Relaxed structures from a DFT study of the reaction C4H10O3P* → C4H9O3P + H* at a full inhibitor layer of butylphosphonic acid (bound by BuPO3H2 → PC4H10O3* + ½ H2; 4.8 per nm²) on bare Pt(111)

They can include metastable forms and reference structures, such as a clean host or a free molecule. Learned potentials proposed many of the starting structures, and made any amorphous part.

A slab (C32H80O24P8Pt100), relaxed in r2SCAN+rVV10 with the first 50 atoms held:
244
Lattice="13.878 0 0 -6.939 12.0187 0 0 0 30" pbc="T T F"
Pt 0 1.602 6
Pt 2.776 1.602 6
Pt 5.551 1.602 6
Pt 8.327 1.602 6
Pt 11.102 1.602 6
Pt -1.388 4.006 6
Pt 1.388 4.006 6
Pt 4.163 4.006 6
Pt 6.939 4.006 6
Pt 9.715 4.006 6
Pt -2.776 6.41 6
Pt 0 6.41 6
Pt 2.776 6.41 6
Pt 5.551 6.41 6
Pt 8.327 6.41 6
Pt -4.163 8.814 6
Pt -1.388 8.814 6
Pt 1.388 8.814 6
Pt 4.163 8.814 6
Pt 6.939 8.814 6
Pt -5.551 11.217 6
Pt -2.776 11.217 6
Pt 0 11.217 6
Pt 2.776 11.217 6
Pt 5.551 11.217 6
Pt 1.388 0.801 8.266
Pt 4.163 0.801 8.266
Pt 6.939 0.801 8.266
Pt 9.715 0.801 8.266
Pt 12.49 0.801 8.266
Pt 0 3.205 8.266
Pt 2.776 3.205 8.266
Pt 5.551 3.205 8.266
Pt 8.327 3.205 8.266
Pt 11.102 3.205 8.266
Pt -1.388 5.609 8.266
Pt 1.388 5.609 8.266
Pt 4.163 5.609 8.266
Pt 6.939 5.609 8.266
Pt 9.715 5.609 8.266
Pt -2.776 8.012 8.266
Pt 0 8.012 8.266
Pt 2.776 8.012 8.266
Pt 5.551 8.012 8.266
Pt 8.327 8.012 8.266
Pt -4.163 10.416 8.266
Pt -1.388 10.416 8.266
Pt 1.388 10.416 8.266
Pt 4.163 10.416 8.266
Pt 6.939 10.416 8.266
Pt 0.019 0.028 10.513
Pt 2.794 0.002 10.534
Pt 8.324 0.02 10.525
Pt -1.361 2.405 10.536
Pt 4.165 2.399 10.521
Pt 6.961 2.388 10.536
Pt 9.71 2.401 10.516
Pt -2.756 4.815 10.521
Pt 0.031 4.8 10.541
Pt 5.535 4.786 10.512
Pt 8.329 4.817 10.488
Pt -4.139 7.207 10.531
Pt -1.395 7.201 10.523
Pt 1.385 7.221 10.523
Pt 4.159 7.195 10.484
Pt 6.95 7.229 10.522
Pt -2.774 9.628 10.526
Pt 0.017 9.605 10.534
Pt 2.765 9.609 10.512
Pt 5.575 9.605 10.518
Pt 8.322 9.613 10.519
Pt -1.398 11.999 10.521
Pt 4.171 12.015 10.481
Pt 1.377 2.424 10.597
Pt 2.774 4.767 10.578
Pt 11.106 1.606 12.745
Pt 2.791 6.402 12.748
Pt 5.558 6.405 12.75
Pt 4.164 8.8 12.74
Pt 5.535 11.208 12.743
Pt 2.76 1.618 12.78
Pt 5.567 1.585 12.76
Pt -1.406 4.009 12.786
Pt 6.972 4.011 12.756
Pt 9.725 4.004 12.76
Pt -0.011 6.424 12.77
Pt 8.312 6.404 12.771
Pt -4.167 8.817 12.768
Pt -1.388 8.813 12.771
Pt -5.549 11.21 12.754
Pt 0.016 11.221 12.767
Pt 2.791 11.216 12.751
Pt 4.204 3.977 12.946
Pt -0.013 1.567 12.988
Pt 8.337 1.605 12.998
Pt -2.802 6.414 12.96
Pt 1.396 8.817 12.967
Pt 6.927 8.818 12.968
Pt -2.773 11.213 12.979
Pt 1.337 4.058 13.061
C -0.042 1.225 15.024
C 8.69 1.603 15.035
C 4.507 3.789 14.981
C -2.782 6.408 15.02
C 1.641 8.913 15.018
C 6.973 8.91 15.028
C -2.619 11.209 15.038
H 9.742 1.896 15.116
H 5.362 3.129 15.133
C 1.393 4.419 15.104
H -0.058 0.14 15.176
H 2.366 4.888 15.226
H 0.198 6.215 15.231
H 2.647 9.324 15.159
H 0.413 10.683 15.19
H -1.642 11.659 15.241
H 3.075 0.924 15.34
H 3.62 3.268 15.348
H -2.735 5.355 15.316
H 4.022 5.878 15.34
H -1.832 6.884 15.277
H -4.082 8.112 15.268
H 7.843 9.536 15.254
H -2.578 10.156 15.338
H 5.38 10.371 15.265
H 8.611 0.558 15.354
H 0.935 1.583 15.353
H -1.388 2.884 15.397
H 7.654 3.473 15.422
H 1.644 7.879 15.376
H 7.193 7.89 15.358
H 5.723 5.495 15.483
H 1.429 3.424 15.556
H 9.02 6.565 15.596
H 11.797 1.304 15.723
C 4.718 5.106 15.698
C -3.918 7.12 15.716
H 4.918 8.721 15.66
C 5.742 9.443 15.733
H -4.658 11.424 15.728
C 12.72 1.892 15.806
C 0.374 5.291 15.808
H -0.334 9.236 15.841
C 0.626 9.761 15.756
C -3.699 11.953 15.791
C 7.846 2.509 15.912
H -0.596 4.796 15.896
H 6.87 2.051 16.111
H 9.491 3.352 17
H 2.09 10.722 16.995
H 1.839 6.24 17.062
C 1.166 10.15 17.134
C 8.601 2.753 17.226
C 4.531 4.932 17.202
C 0.916 5.668 17.199
C -3.561 7.298 17.192
H -2.591 7.801 17.249
C 6.083 9.722 17.199
H 6.846 10.509 17.241
C 3.663 0.123 17.251
H 4.575 0.733 17.266
C -0.724 2.034 17.265
H 0.205 2.611 17.289
H 3.568 4.455 17.403
H -0.056 11.92 17.408
H -0.347 7.406 17.546
H -4.761 9.082 17.455
H 2.186 1.676 17.605
H 8.96 1.793 17.613
H 5.282 4.239 17.588
H 5.435 6.869 17.571
H 6.539 8.833 17.642
H 4.379 11.01 17.619
H -0.488 1.052 17.686
H -2.035 3.7 17.707
H 1.189 4.756 17.74
H -3.443 6.319 17.668
H 3.682 6.852 17.737
H 1.44 9.249 17.692
H -3.01 11.174 17.69
H 7.384 4.408 17.94
C 4.59 6.271 17.929
C 0.178 10.991 17.941
C -4.573 8.134 17.972
C 4.883 10.133 18.045
C 2.594 0.794 18.111
C -0.062 6.475 18.051
H 8.347 7.616 18.085
H 4.139 9.331 18.105
H -0.767 10.457 18.099
C 12.131 2.739 18.15
H -0.987 5.914 18.221
H 1.754 0.125 18.327
H 11.216 2.151 18.264
C 7.766 3.446 18.3
H 6.901 2.837 18.588
O 4.283 2.46 19.438
O 9.087 0.099 19.468
O -2.513 8.971 19.533
O 9.677 4.935 19.582
O 1.669 7.975 19.591
P -3.936 8.535 19.61
P 0.796 11.455 19.566
P 3.273 1.393 19.666
O 0.384 3.376 19.718
P 4.816 6.093 19.708
P 0.556 6.945 19.689
P 5.381 10.592 19.713
O 6.33 11.738 19.682
P -1.101 3.085 19.804
P 8.669 3.824 19.812
H 4.176 3.936 19.909
H 9.195 1.644 20.014
O 6.27 6.086 20.035
H 11.116 4.525 20.103
H -1.333 8.089 20.116
H 1.185 9.343 20.146
O 6.755 0.485 20.182
H 0.79 4.79 20.184
O 3.981 4.889 20.201
H 9.611 6.414 20.189
H 3.2 7.554 20.154
O -4.769 9.771 20.172
H 3.358 11.326 20.176
O 4.015 0.145 20.334
H 5.817 0.236 20.32
H 1.42 2.378 20.31
O 9.47 2.57 20.263
H 12.828 1.007 20.411
O -1.803 4.35 20.36
O 1.134 5.712 20.409
O 4.162 7.372 20.369
O 6.138 9.356 20.355
H 8.176 9.596 20.399
O -0.658 7.451 20.508
O 0.772 10.209 20.483
H -3.478 11.376 20.481
O 2.108 1.709 20.636
O 9.617 7.352 20.56
H 5.552 8.595 20.554
O 4.093 10.759 20.566
O 12.466 1.894 20.743
H 7.048 4.945 20.679
O 7.638 4.15 20.918

A slab (C32H80O24P8Pt100), relaxed in r2SCAN+rVV10 with the first 50 atoms held:
244
Lattice="13.878 0 0 -6.939 12.0187 0 0 0 30" pbc="T T F"
Pt 0 1.602 6
Pt 2.776 1.602 6
Pt 5.551 1.602 6
Pt 8.327 1.602 6
Pt 11.102 1.602 6
Pt -1.388 4.006 6
Pt 1.388 4.006 6
Pt 4.163 4.006 6
Pt 6.939 4.006 6
Pt 9.715 4.006 6
Pt -2.776 6.41 6
Pt 0 6.41 6
Pt 2.776 6.41 6
Pt 5.551 6.41 6
Pt 8.327 6.41 6
Pt -4.163 8.814 6
Pt -1.388 8.814 6
Pt 1.388 8.814 6
Pt 4.163 8.814 6
Pt 6.939 8.814 6
Pt -5.551 11.217 6
Pt -2.776 11.217 6
Pt 0 11.217 6
Pt 2.776 11.217 6
Pt 5.551 11.217 6
Pt 1.388 0.801 8.266
Pt 4.163 0.801 8.266
Pt 6.939 0.801 8.266
Pt 9.715 0.801 8.266
Pt 12.49 0.801 8.266
Pt 0 3.205 8.266
Pt 2.776 3.205 8.266
Pt 5.551 3.205 8.266
Pt 8.327 3.205 8.266
Pt 11.102 3.205 8.266
Pt -1.388 5.609 8.266
Pt 1.388 5.609 8.266
Pt 4.163 5.609 8.266
Pt 6.939 5.609 8.266
Pt 9.715 5.609 8.266
Pt -2.776 8.012 8.266
Pt 0 8.012 8.266
Pt 2.776 8.012 8.266
Pt 5.551 8.012 8.266
Pt 8.327 8.012 8.266
Pt -4.163 10.416 8.266
Pt -1.388 10.416 8.266
Pt 1.388 10.416 8.266
Pt 4.163 10.416 8.266
Pt 6.939 10.416 8.266
Pt 0.022 0.026 10.514
Pt 2.795 0.005 10.536
Pt 8.325 0.012 10.52
Pt -1.359 2.404 10.536
Pt 4.167 2.401 10.524
Pt 6.964 2.386 10.534
Pt 9.713 2.4 10.513
Pt -2.755 4.817 10.523
Pt 0.03 4.797 10.541
Pt 5.541 4.787 10.509
Pt 8.333 4.819 10.489
Pt -4.137 7.211 10.535
Pt -1.399 7.202 10.528
Pt 1.382 7.212 10.519
Pt 4.161 7.192 10.482
Pt 6.956 7.23 10.523
Pt -5.551 9.614 10.521
Pt -2.774 9.633 10.532
Pt 0.015 9.599 10.536
Pt 2.765 9.601 10.508
Pt 5.579 9.603 10.516
Pt -1.397 11.998 10.523
Pt 4.172 12.012 10.48
Pt 1.377 2.421 10.599
Pt 2.775 4.762 10.574
Pt 11.111 1.602 12.742
Pt 2.793 6.394 12.74
Pt 5.569 6.408 12.746
Pt 4.171 8.796 12.735
Pt 2.794 11.201 12.745
Pt 5.538 11.204 12.741
Pt 2.762 1.626 12.785
Pt 5.572 1.588 12.759
Pt -1.407 4.007 12.788
Pt 6.983 4.007 12.753
Pt 9.728 3.999 12.761
Pt -0.019 6.419 12.771
Pt 8.32 6.405 12.777
Pt -4.164 8.82 12.778
Pt -1.394 8.816 12.778
Pt -5.546 11.211 12.758
Pt 0.016 11.212 12.764
Pt 4.216 3.992 12.94
Pt -0.013 1.562 12.995
Pt 8.345 1.588 12.975
Pt -2.807 6.417 12.978
Pt 1.4 8.798 12.953
Pt 6.936 8.818 12.975
Pt -2.781 11.226 12.995
Pt 1.335 4.054 13.057
C -0.036 1.186 15.026
C 8.711 1.51 15.005
C 4.546 3.872 14.973
C -2.813 6.373 15.039
C 1.659 8.799 15.002
C 6.977 8.929 15.036
H 9.754 1.828 15.109
H 5.43 3.252 15.128
C 1.402 4.388 15.101
C -2.619 11.314 15.055
H 0.016 0.1 15.162
H 3.095 1.09 15.186
H 2.353 4.902 15.217
H 2.617 9.305 15.168
H -1.579 11.626 15.202
H 8.655 0.453 15.289
H -2.762 5.312 15.307
H 3.981 5.944 15.348
H 0.157 6.142 15.311
H -1.865 6.845 15.309
H 1.77 7.754 15.309
H 7.811 9.601 15.267
H 5.322 10.319 15.253
H 0.315 10.454 15.277
H 0.913 1.598 15.372
H -1.464 2.764 15.447
H 3.683 3.319 15.351
H 7.245 7.925 15.374
H -4.065 8.092 15.411
H -2.715 10.281 15.407
H 1.494 3.39 15.538
H 7.683 3.36 15.469
H 5.698 5.625 15.487
H 8.975 6.55 15.568
H 4.918 8.645 15.614
H 11.79 1.139 15.69
C 4.707 5.196 15.695
C 5.709 9.4 15.719
C 3.39 0.233 15.815
C 12.683 1.766 15.814
C 0.354 5.196 15.839
C -3.95 7.058 15.766
H -0.367 8.91 15.752
C 0.56 9.5 15.765
C 7.83 2.359 15.896
H -0.603 4.671 15.902
H 6.84 1.901 15.995
H -4.476 11.741 16.095
H 4.949 1.4 16.684
C 4.134 0.764 17.045
H 9.418 3.079 17.137
H 1.799 6.113 17.136
C 4.523 4.975 17.193
C 0.894 5.506 17.247
C 5.994 9.677 17.197
C 1.002 9.794 17.199
H 1.907 10.409 17.163
C -0.787 1.856 17.286
C 8.506 2.487 17.265
C -3.617 7.068 17.262
H 6.725 10.489 17.267
H 0.119 2.467 17.351
H 3.568 4.472 17.364
H -2.593 7.433 17.37
H -0.331 11.461 17.413
H 8.819 1.494 17.607
H 2.492 2.113 17.61
H 5.289 4.283 17.553
H 10.256 6.04 17.646
H 4.25 10.923 17.569
H -2.333 11.942 17.558
H 13.368 0.866 17.653
H 1.205 4.568 17.72
H 5.41 6.886 17.725
H -0.416 7.177 17.744
H 6.474 8.806 17.654
H 1.274 8.869 17.716
H -4.589 8.96 17.713
H 11.67 3.415 17.763
H 3.648 6.861 17.807
H 7.252 4.101 18
C 4.549 6.269 17.998
H 4.006 9.223 17.968
C 4.74 10.036 17.992
C -0.078 10.551 17.966
C 3.309 1.549 18.073
C -4.509 7.951 18.135
H -0.995 9.958 18.076
C 12.024 2.468 18.189
C -0.087 6.223 18.171
H 8.353 7.556 18.238
H 11.148 1.82 18.288
C 7.628 3.128 18.334
H -0.991 5.628 18.334
H 3.94 2.276 18.596
H 6.764 2.498 18.575
O -5.455 11.714 18.678
H -6.307 11.586 19.2
P 2.638 0.504 19.369
O 1.731 11.833 19.526
O 9.541 4.553 19.62
O -2.304 8.288 19.627
P 0.411 11.099 19.603
O 1.683 7.651 19.716
P 5.124 10.406 19.71
O 0.245 3.114 19.781
P 4.699 5.937 19.762
P 0.59 6.6 19.807
P -3.791 8.132 19.79
O 6.085 11.561 19.764
P -1.251 2.861 19.852
P 8.518 3.464 19.863
O -3.237 11.618 19.917
O 6.263 0.052 20.132
H 8.921 1.28 20.071
H 10.956 4.278 20.108
O 3.825 4.673 20.073
O 6.118 5.747 20.127
H 3.025 11.129 20.083
H -1.653 11.823 20.104
H 1.319 2.038 20.236
H 0.758 4.402 20.189
O 9.285 2.187 20.297
O -1.936 4.157 20.338
H 2.873 4.873 20.261
H 9.553 6.037 20.251
H 3.094 7.387 20.255
H -1.339 7.566 20.324
H 0.998 9.09 20.287
O 1.262 5.293 20.361
O 5.812 9.169 20.358
H -3.932 10.194 20.366
H 12.582 0.821 20.543
O 2.045 1.395 20.496
O 4.058 7.165 20.521
O -4.443 9.35 20.506
O 3.797 10.616 20.485
H 5.197 8.434 20.589
O 0.459 9.88 20.567
O 9.625 6.939 20.669
O -0.556 6.984 20.741
O 12.274 1.729 20.847
H 6.902 4.586 20.754
O 7.491 3.79 20.971

A slab (C28H71O21P7Pt100), relaxed in r2SCAN+rVV10 with the first 50 atoms held:
227
Lattice="13.878 0 0 -6.939 12.0187 0 0 0 30" pbc="T T F"
Pt 0 1.602 6
Pt 2.776 1.602 6
Pt 5.551 1.602 6
Pt 8.327 1.602 6
Pt 11.102 1.602 6
Pt -1.388 4.006 6
Pt 1.388 4.006 6
Pt 4.163 4.006 6
Pt 6.939 4.006 6
Pt 9.715 4.006 6
Pt -2.776 6.41 6
Pt 0 6.41 6
Pt 2.776 6.41 6
Pt 5.551 6.41 6
Pt 8.327 6.41 6
Pt -4.163 8.814 6
Pt -1.388 8.814 6
Pt 1.388 8.814 6
Pt 4.163 8.814 6
Pt 6.939 8.814 6
Pt -5.551 11.217 6
Pt -2.776 11.217 6
Pt 0 11.217 6
Pt 2.776 11.217 6
Pt 5.551 11.217 6
Pt 1.388 0.801 8.266
Pt 4.163 0.801 8.266
Pt 6.939 0.801 8.266
Pt 9.715 0.801 8.266
Pt 12.49 0.801 8.266
Pt 0 3.205 8.266
Pt 2.776 3.205 8.266
Pt 5.551 3.205 8.266
Pt 8.327 3.205 8.266
Pt 11.102 3.205 8.266
Pt -1.388 5.609 8.266
Pt 1.388 5.609 8.266
Pt 4.163 5.609 8.266
Pt 6.939 5.609 8.266
Pt 9.715 5.609 8.266
Pt -2.776 8.012 8.266
Pt 0 8.012 8.266
Pt 2.776 8.012 8.266
Pt 5.551 8.012 8.266
Pt 8.327 8.012 8.266
Pt -4.163 10.416 8.266
Pt -1.388 10.416 8.266
Pt 1.388 10.416 8.266
Pt 4.163 10.416 8.266
Pt 6.939 10.416 8.266
Pt 0.014 0.032 10.521
Pt 2.773 0.03 10.508
Pt 8.331 0.017 10.524
Pt -1.344 2.403 10.537
Pt 4.155 2.406 10.549
Pt 6.96 2.392 10.537
Pt 9.717 2.403 10.51
Pt -2.751 4.808 10.521
Pt 0.044 4.789 10.54
Pt 5.532 4.787 10.51
Pt 8.327 4.818 10.489
Pt -4.142 7.198 10.534
Pt -1.397 7.187 10.528
Pt 1.381 7.218 10.525
Pt 4.156 7.196 10.486
Pt 6.95 7.23 10.524
Pt -2.778 9.613 10.492
Pt 0.011 9.603 10.531
Pt 2.762 9.603 10.513
Pt 5.575 9.603 10.519
Pt 8.322 9.615 10.519
Pt -1.383 12.015 10.492
Pt 4.173 12.013 10.482
Pt 1.397 2.419 10.639
Pt 2.777 4.767 10.588
Pt 11.12 1.603 12.743
Pt 4.158 8.803 12.745
Pt -5.534 11.2 12.749
Pt 2.789 11.21 12.748
Pt 5.541 11.206 12.743
Pt 5.572 1.593 12.767
Pt -1.4 4.002 12.788
Pt 6.973 4.013 12.755
Pt 9.727 3.999 12.756
Pt -0.017 6.421 12.769
Pt 2.784 6.407 12.756
Pt 5.558 6.414 12.751
Pt 8.313 6.408 12.776
Pt -4.165 8.814 12.776
Pt -1.398 8.811 12.772
Pt -2.762 11.198 12.768
Pt 0 11.22 12.771
Pt 2.793 1.595 12.908
Pt -0.001 1.558 13.013
Pt 8.347 1.595 12.969
Pt 4.214 4.006 12.97
Pt -2.807 6.408 12.969
Pt 1.38 8.822 12.962
Pt 6.928 8.82 12.977
Pt 1.339 4.051 13.068
H 2.993 1.352 14.424
C -0.017 1.177 15.048
C 8.699 1.562 15.003
C 4.538 3.921 15.008
C -2.823 6.357 15.029
C 6.956 8.948 15.04
C 1.528 8.956 15.017
H 9.751 1.853 15.102
C 1.367 4.407 15.109
H -0.03 0.09 15.174
H 5.432 3.318 15.164
H 2.339 4.873 15.244
H 0.169 6.206 15.217
H 2.489 9.451 15.195
H 5.318 10.361 15.231
H 0.163 10.636 15.17
H 8.61 0.515 15.311
H -2.776 5.296 15.297
H -1.879 6.83 15.308
H -4.095 8.068 15.349
H 7.798 9.612 15.265
H 0.959 1.53 15.384
H -1.361 2.828 15.446
H 3.687 3.353 15.386
H 7.68 3.438 15.385
H 3.933 5.984 15.36
H 1.605 7.926 15.383
H 7.21 7.943 15.386
H 5.654 5.7 15.514
H 8.962 6.519 15.549
H 1.393 3.412 15.559
H 4.89 8.698 15.608
H 11.82 1.243 15.738
C 4.671 5.252 15.719
C -3.97 7.045 15.733
H -0.509 9.119 15.74
C 5.691 9.443 15.711
C 0.415 9.711 15.718
C 12.744 1.828 15.838
C 0.339 5.282 15.796
C 7.837 2.461 15.864
H -0.631 4.786 15.876
H 6.848 2.013 16.011
H 9.442 3.267 17.039
H 1.787 6.243 17.056
C 0.864 10.09 17.13
H 1.747 10.733 17.05
C 8.54 2.67 17.21
C 4.477 5.046 17.22
C 0.872 5.656 17.19
C -3.649 7.114 17.229
C 5.959 9.738 17.19
C -0.718 1.946 17.307
H -2.651 7.547 17.336
H 6.683 10.557 17.268
H 0.205 2.53 17.362
H 3.529 4.531 17.395
H -0.532 11.733 17.419
H -4.781 8.933 17.543
H 4.191 10.959 17.509
H 8.869 1.699 17.593
H 5.251 4.375 17.599
H -0.399 7.379 17.605
H -0.487 0.961 17.72
H 11.79 3.573 17.705
H 1.167 4.74 17.713
H 10.276 6.104 17.65
H 5.348 6.97 17.733
H 6.435 8.873 17.663
H 1.188 9.192 17.669
H 3.586 6.944 17.771
H 7.315 4.327 17.901
C -0.215 10.819 17.935
C 4.481 6.356 17.999
C 9.26 7.972 18.041
H 3.977 9.269 17.965
C 4.694 10.097 17.966
C -0.105 6.432 18.071
H -1.1 10.195 18.098
H 11.193 2.008 18.25
C 12.093 2.623 18.165
H -1.025 5.859 18.229
H 8.283 7.496 18.17
C 7.66 3.349 18.254
H 6.769 2.748 18.469
O 8.653 0.022 19.42
P 0.415 11.282 19.543
O 1.602 7.919 19.626
O -2.482 8.691 19.571
O 9.507 4.771 19.661
P 0.555 6.801 19.724
P -3.933 8.346 19.669
P 5.061 10.547 19.673
O 5.918 11.764 19.685
P -1.236 3.031 19.835
O 0.266 3.337 19.758
P 8.495 3.661 19.819
P 4.579 6.08 19.777
H 8.939 1.477 19.958
H 0.608 4.296 20.048
O 6.201 0.168 20.142
H 10.952 4.439 20.11
O 3.648 4.883 20.129
H 1.029 9.214 20.148
H 2.995 11.235 20.051
O 9.269 2.38 20.244
H 2.672 5.13 20.242
O 5.989 5.86 20.178
H 3.042 7.622 20.192
H -1.348 7.835 20.224
O -4.786 9.559 20.224
O -1.942 4.319 20.318
O 1.176 5.535 20.298
H 9.515 6.259 20.264
H 12.573 0.937 20.419
O 5.804 9.356 20.357
H -4.249 10.328 20.439
O 3.7 10.646 20.437
O 3.994 7.38 20.462
O 0.521 10.054 20.468
O -0.641 7.226 20.613
O 9.585 7.185 20.634
H 5.205 8.607 20.574
H 6.795 4.711 20.692
O 12.349 1.88 20.802
O 7.414 3.92 20.895
H 6.289 0.369 21.082

A molecule (C4H9O3P), relaxed in r2SCAN+rVV10:
17
C4H9O3P
C -1.123 -2.105 0.079
C -0.729 -1.252 -0.863
C 0.66 -0.715 -0.997
C 0.753 0.804 -0.753
P 0.357 1.208 0.957
O 1.133 0.449 1.945
O 0.529 2.791 1.024
O -1.23 1.085 1.074
H -2.142 -2.468 0.125
H -0.427 -2.474 0.826
H -1.454 -0.892 -1.592
H 1.325 -1.227 -0.298
H 1.024 -0.916 -2.009
H 1.772 1.149 -0.938
H 0.086 1.36 -1.417
H 0.966 3.046 1.845
H -1.498 0.156 0.992
